{"formula": "Tl₂SeBr₂Cl₄", "sg": "I4/mmm", "xc": "r2SCAN+rVV10 shifted to the HSE06 gap", "refractive index at 589 nm (across c)": 2.54, "refractive index at 589 nm (along c)": 2.81}
{"formula": "alpha-potassium nitrate", "sg": "Pnma", "xc": "r2SCAN shifted to the HSE06 gap", "refractive index at 589 nm (along a)": 1.36, "refractive index at 589 nm (along b)": 1.63, "refractive index at 589 nm (along c)": 1.63, "experiment": "refractive index = 1.335 (at 589 nm, lower of two listed indices)"}